MACE-MPA-0 (machine-learned potential) gives the neutral N vacancy (site 3 of 6) in TaW4MoN6 (P3m1) (supercell size: 48 atoms, reference: pure elements) a formation energy E_f of 1.12 eV. PBEsol predicts that a (110) slab of TiVZn4 (P4/mmm) (5.8 Å slab) has a computed band-gap energy of 0.00 eV. sX-LDA gives NbO (Pm-3m) a near-Fermi-level density of states (DOS, window half-width ≈ 0.4 eV) of 0.291 states/eV per atom. HSE12s gives an ultrathin sheet of V2MoS6 (C2/m) (thickness 1 layer) a computed band-gap energy of 0.00 eV. r²SCAN+SOC predicts that Y4AsTe3 (I4/mmm) (remark: doubtful: it includes the strain energy of another functional's geometry) has a ΔHf of -1.62 eV atom⁻¹. r²SCAN gives Mg4Sc5Ni (P4/mmm) a magnetic moment of 0.00 μB/atom. sX-LDA predicts that a neutral As vacancy (site 3 of 6) in GaAl6As6Sb (Cm) (42-atom cell) has a computed largest spacing between adjacent energy levels near the Fermi level of 0.321 eV, a total spin moment per cell of 1 μ_B and a maximum local spin moment of 0.058 μ_B. PBEsol predicts that a neutral Zr self-interstitial in Sc2ZrAl5 (I4/mmm) (supercell size: 32 atoms, reference: pure elements) (remark: doubtful: it relaxed to a cell whose proportions differ from the given one's by over 8%) has a formation energy E_f of 2.42 eV.